DFT results

Task: estimate the DFT-r2SCAN result for Ti₈N₅ [P4̄m2].
Answer: area of the smallest interface cell matching the AlN(0001) substrate to within 2% 226 Å²